1. SiO2 on (001)-oriented Si (structure model 3), Si dangling bond (backed by three Si, a model of the Pb1 centre) near the interface, 1.0 Å into the Si from interface 1, total charge +1, reaction: Si-H → bare Si + H in a nearby bond: r2SCAN + harmonic transition-state theory (remark: one path at one site in one model; only H's modes are counted; no tunnelling; the same calculation in HSE06 missed its lab check) hydrogen-to-deuterium isotope effect on the backward reaction rate at 125 °C 1.8, hydrogen-to-deuterium isotope effect on the backward reaction rate at 400 °C 1.6
2. SiO2/Si0.75Ge0.25(001) strained to Si, Si dangling bond (backed by two Si and one Ge, a centre of the Pb family) near the interface, 0.9 Å into the Si0.75Ge0.25 from interface 1, total charge +1, reaction: Si-H → bare Si + H in a nearby bond: r2SCAN + harmonic transition-state theory (remark: one path at one site in one model; more than one step, with one saddle converged; the products have a lower arrangement; only H's modes are counted; no tunnelling; the same calculation in HSE06 missed its lab check) hydrogen-to-deuterium isotope effect on the backward reaction rate at 125 °C 2.0, hydrogen-to-deuterium isotope effect on the backward reaction rate at 400 °C 1.7
3. Si dangling bond bonded to two C atoms and one N atom near the interface between nitrided SiO2 and 4H-SiC(11-20), 0.6 Å into the 4H-SiC from interface 2, total charge -1, reaction: Si-H → bare Si + H in a nearby bond: r2SCAN + harmonic transition-state theory (remark: one path at one site in one model; the bonds that change differ from those named; only H's modes are counted; no tunnelling; the same calculation in HSE06 missed its lab check) hydrogen-to-deuterium isotope effect on the backward reaction rate at 125 °C 2.6, hydrogen-to-deuterium isotope effect on the backward reaction rate at 400 °C 1.9